## Ni(dmap)2 adsorbed on Ni/Si-terminated NiSi(111) precovered with 5.2 Cl per nm², 1.54 nm² cell, dmap: 1-dimethylamino-2-propoxide
rev-vdW-DF2 results
remark: the layer rearranges into a higher form than its reference, and a lower one may exist; the search may have missed a lower arrangement of the layer
maximum C-N bond length within the adsorbate: 1.48 angstrom
Ni–O bond length in the adsorbate: 2.08 angstrom

## Ti(N(CH3)2)2Cl2 adsorbed on Si-terminated C54-TiSi2(111) precovered with 17.6 Ti per nm², surface cell area 1.36 nm²
rev-vdW-DF2 results
remark: the program warned about an electronic state; an adsorbed state may be short-lived; it may split as it lands
maximum C-N bond length within the adsorbate: 1.48 angstrom
maximum Ti-Cl bond length within the adsorbate: 2.52 angstrom